DFT results

1. NiSi2 (nickel disilicide) (No. 225), dissolved W, rich limits set by the pure elements or spontaneous vacancies, ignoring other compounds: optB86b-vdW on r²SCAN geometries (remark: the same calculation in r2SCAN missed its lab check) Ni-rich equilibrium activation enthalpy of diffusion via V_Ni, with its most stable site as the zero of energy 6.41 eV, Q (V_Ni mechanism, equilibrium, Si-rich, from the most stable site) 4.45 eV
2. Ni2Al3 (No. 164), dissolved Ag, rich limits set by the pure elements or spontaneous vacancies, ignoring other compounds: RPBE on r²SCAN geometries (remark: the same calculation in r2SCAN missed its lab check; this route is in doubt) Ni-rich equilibrium activation enthalpy of diffusion via V_Ni, with its most stable site as the zero of energy 5.39 eV, Q (V_Al mechanism, equilibrium, Ni-rich, from the most stable site) 2.46 eV, Q (V_Ni mechanism, equilibrium, Al-rich, from the most stable site) 2.84 eV, Al-rich equilibrium activation enthalpy of diffusion via V_Al, with its most stable site as the zero of energy 4.87 eV
3. Ni2Si (Pnma), dissolved Pt, rich limits set by the pure elements or spontaneous vacancies, ignoring other compounds: PBEsol on r²SCAN geometries (remark: the same calculation in r2SCAN missed its lab check) Ni-rich equilibrium activation enthalpy of diffusion via V_Ni, with its most stable site as the zero of energy 2.45 eV, Q (V_Ni mechanism, equilibrium, Si-rich, from the most stable site) 1.51 eV
4. NiAl (nickel monoaluminide) (No. 221), dissolved Re, rich limits set by the pure elements or spontaneous vacancies, ignoring other compounds: DFT-r2SCAN (remark: this method missed its lab check) Ni-rich equilibrium activation enthalpy of diffusion via V_Ni, with its most stable site as the zero of energy 4.66 eV, Q (V_Ni mechanism, equilibrium, Al-rich, from the most stable site) 3.60 eV
5. Ni3Si (trinickel silicide) (No. 221), dissolved La, rich limits set by the pure elements or spontaneous vacancies, ignoring other compounds: DFT-r2SCAN (remark: this method missed its lab check; this route is in doubt) Ni-rich equilibrium activation enthalpy of diffusion via V_Ni, with its most stable site as the zero of energy 4.38 eV, Q (V_Ni mechanism, equilibrium, Si-rich, from the most stable site) 1.48 eV